Formula, Case, Functional, Remark, Result
"indium zinc oxide (amorphous, 2 In per 1 Zn)", "In atom (bonded to 6 O at 2.14 to 2.21 Å), pristine, quenched model 1", r2SCAN, "such values missed their lab check, which had only other elements; a learned potential made the glass", ¹¹⁵In nuclear quadrupole coupling constant (C_Q) -82 MHz; EFG tensor asymmetry 0.18
low-density amorphous structure of InGaZnO4 at 5.24 grams per cubic centimetre, "In atom (bonded to 5 O; 2.74 Å from the defect) at interstitial H (charge +1; as a hydroxyl; nearest metals Zn at 2.6 Å, In at 2.6 Å, In at 2.7 Å, Zn at 2.9 Å and Zn at 3.1 Å)", LAK on r2SCAN geometries, "such values missed their lab check, which had only other elements; a learned potential made the glass", ¹¹⁵In nuclear quadrupole coupling constant (C_Q) 244 MHz
amorphous 2:2:1 indium-gallium-zinc oxide, "In atom (neighbours O at 2.08, 2.18, 2.19 and 2.22 Å; H at 1.76 Å; nearest metal In at 3.30 Å; 1.76 Å from the defect) at interstitial H (charge -1; as H on metal; nearest metals In at 1.8 Å, In at 2.0 Å, Ga at 2.8 Å, In at 3.1 Å and Zn at 3.2 Å)", HSE06 on r2SCAN geometries, "such values missed their lab check, which had only other elements; a learned potential made the glass; usually not the lowest form at this charge; the sign means little, as η is near 1", ¹¹⁵In nuclear quadrupole coupling constant (C_Q) 373 MHz; EFG tensor asymmetry 0.94
amorphous 2:1:1 indium-gallium-zinc oxide, "In atom (bonded to 5 O at 2.03 to 2.22 Å), pristine, quenched model 1", HSE06 on r2SCAN geometries, "such values missed their lab check, which had only other elements; a learned potential made the glass", ¹¹⁵In nuclear quadrupole coupling constant (C_Q) -211 MHz
"indium gallium oxide (amorphous, 1 In per 1 Ga)", "In atom (with a share of the trapped electrons; neighbours O at 2.12, 2.32, 2.37, 2.42 and 2.51 Å; nearest metal In at 2.93 Å; 1.87 Å from the defect) at an O vacancy holding one H (charge -1; as H on metal; the missing O was bonded to 3 In; nearest metals In at 1.7 Å, In at 1.9 Å, In at 2.4 Å, Ga at 3.4 Å and In at 3.4 Å)", LAK on r2SCAN geometries, "such values missed their lab check, which had only other elements; a learned potential made the glass; metals trap two of the electrons, and in HSE06 such forms are almost never as stable as charge +1", ¹¹⁵In nuclear quadrupole coupling constant (C_Q) -304 MHz; EFG tensor asymmetry 0.29
amorphous In-Ga-Zn oxide (In:Ga:Zn = 3:1:2), "In atom (bonded to 5 O at 2.04 to 2.45 Å), defect-free, quenched sample 6", r2SCAN with semicore states, "such values missed their lab check, which had only other elements; a learned potential made the glass", ¹¹⁵In nuclear quadrupole coupling constant (C_Q) -300 MHz
amorphous In-Ga-Zn oxide (In:Ga:Zn = 4:2:3), "In atom (bonded to 5 O; to 6 O without the defect; 2.20 Å from the defect) at an O vacancy (charge +2; the missing O was bonded to 1 In, 2 Ga and 1 Zn; nearest metals In at 2.2 Å, Ga at 2.2 Å, Ga at 2.4 Å, Zn at 3.1 Å and Ga at 3.2 Å)", r2SCAN, "such values missed their lab check, which had only other elements; a learned potential made the glass; the structure isn't a minimum in HSE06", ¹¹⁵In nuclear quadrupole coupling constant (C_Q) 234 MHz; EFG tensor asymmetry 0.19
amorphous In-Ga oxide (In:Ga = 3:1), "In atom (neighbours O at 2.09, 2.15, 2.17, 2.24 and 2.39 Å; H at 1.82 Å; nearest metal In at 3.20 Å; 1.82 Å from the defect) at interstitial H (charge -1; as H on metal; nearest metals In at 1.8 Å, In at 1.9 Å, Ga at 2.8 Å, Ga at 3.0 Å and Ga at 3.7 Å)", LAK on r2SCAN geometries, "such values missed their lab check, which had only other elements; a learned potential made the glass; usually not the lowest form at this charge", ¹¹⁵In nuclear quadrupole coupling constant (C_Q) 87 MHz; EFG tensor asymmetry 0.28
amorphous In-Ga-Zn oxide (In:Ga:Zn = 5:1:6), "In atom (with a share of the trapped electrons; neighbours O at 2.10, 2.11, 2.23 and 2.25 Å; nearest metal In at 2.88 Å; 2.35 Å from the defect) at an O vacancy holding one H (charge -1; as H on metal; the missing O was bonded to 3 In; nearest metals In at 1.9 Å, In at 2.2 Å, In at 2.4 Å, In at 2.5 Å and Ga at 3.6 Å)", LAK on r2SCAN geometries, "such values missed their lab check, which had only other elements; a learned potential made the glass; it may ionize in a larger cell; metals trap two of the electrons, and in HSE06 such forms are almost never as stable as charge +1; includes a lasting rearrangement of the glass", ¹¹⁵In nuclear quadrupole coupling constant (C_Q) 263 MHz; EFG tensor asymmetry 0.48
amorphous form of In2O3, "In atom (bonded to 5 O at 2.01 to 2.26 Å), pristine, quenched model 3", LAK on r2SCAN geometries, "such values missed their lab check, which had only other elements; a learned potential made the glass", ¹¹⁵In nuclear quadrupole coupling constant (C_Q) -242 MHz
amorphous In-Ga-Zn oxide (In:Ga:Zn = 4:1:1), "In atom (bonded to 6 O at 2.13 to 2.30 Å), defect-free, quenched sample 2", HSE06 on r2SCAN geometries, "such values missed their lab check, which had only other elements; a learned potential made the glass", ¹¹⁵In nuclear quadrupole coupling constant (C_Q) 168 MHz
amorphous 10:1:1 indium-gallium-zinc oxide, "In atom (bonded to 6 O; to 5 O without the defect; 2.56 Å from the defect) at interstitial H (charge -1; as a hydroxyl; nearest metals In at 2.6 Å, Ga at 2.7 Å, In at 2.7 Å, In at 2.7 Å and In at 2.8 Å)", r2SCAN, "such values missed their lab check, which had only other elements; a learned potential made the glass; it may ionize in a larger cell; metals trap two of the electrons, and in HSE06 such forms are almost never as stable as charge +1", ¹¹⁵In nuclear quadrupole coupling constant (C_Q) -171 MHz; EFG tensor asymmetry 0.84
amorphous 2:1:2 indium-gallium-zinc oxide, "In atom (bonded to 5 O at 2.05 to 2.29 Å), pristine, quenched model 1", LAK on r2SCAN geometries, "such values missed their lab check, which had only other elements; a learned potential made the glass", ¹¹⁵In nuclear quadrupole coupling constant (C_Q) -164 MHz
amorphous In-Ga-Zn oxide (In:Ga:Zn = 5:1:3), "In atom (bonded to 6 O; 2.57 Å from the defect) at interstitial H (charge +1; as a hydroxyl; nearest metals Zn at 2.3 Å, Zn at 2.6 Å, In at 2.6 Å, In at 2.6 Å and Ga at 2.8 Å)", r2SCAN, "such values missed their lab check, which had only other elements; a learned potential made the glass", ¹¹⁵In nuclear quadrupole coupling constant (C_Q) -157 MHz; EFG tensor asymmetry 0.86
amorphous 1:3:2 indium-gallium-zinc oxide, "In atom (bonded to 6 O; 2.86 Å from the defect) at interstitial H (charge +1; as a hydroxyl; nearest metals Ga at 2.4 Å, Zn at 2.6 Å, In at 2.6 Å, Ga at 2.7 Å and Zn at 2.9 Å)", HSE06 on r2SCAN geometries, "such values missed their lab check, which had only other elements; a learned potential made the glass", ¹¹⁵In nuclear quadrupole coupling constant (C_Q) 333 MHz
"indium zinc oxide (amorphous, 5 In per 1 Zn)", "In atom (bonded to 6 O at 2.04 to 2.50 Å), pristine, quenched model 1", r2SCAN with semicore states, "such values missed their lab check, which had only other elements; a learned potential made the glass", ¹¹⁵In nuclear quadrupole coupling constant (C_Q) -331 MHz